Calculated properties

Q: What does harmonic transition-state theory on rev-vdW-DF2 give for the dissociation of adsorbed NH3 into adsorbed NH2 and H on Cl-precovered Mo(110) (5.3 Cl atoms per nm²) (1.12 nm² cell) (remark: this method missed its lab check on clean surfaces' barriers; the layer rearranges into a higher form than its reference, and a lower one may exist; any barrier to entering the layer is left out)?
A: The log10(reaction probability per collision from the gas) at 300 °C, site blocking by the layer ignored is -3.0.

Task: estimate the harmonic transition-state theory on rev-vdW-DF2 result for RuO4(ads) → RuO3(ads) + O(ads) on Ru(0001) at a NH precoverage of 7.9 nm⁻² (1.02 nm² cell) (remark: this method missed its lab check on clean surfaces' barriers; the layer rearranges into a higher form than its reference, and a lower one may exist; may be too fast, as any rise to the separated fragments isn't counted).
Answer: log10(reaction probability per collision from the gas) at 300 °C, site blocking by the layer ignored 0.0